DFT results

crystal, symmetry, theory, result
MgZrPt₂Sb₂, "P4̄m2, no. 115", LAK, calculated offset of the lowest direct bandgap above the fundamental bandgap in the LAK meta-GGA 0.00 eV
KSrRu2O6, I4/mmm, r2SCAN, D_calc 5.86 g/cm^3; decomposition energy (negative if stable) 14 meV per atom; E_coh per atom 4.95 eV atom⁻¹; electronic DOS g(E_F) 0.14 per eV per atom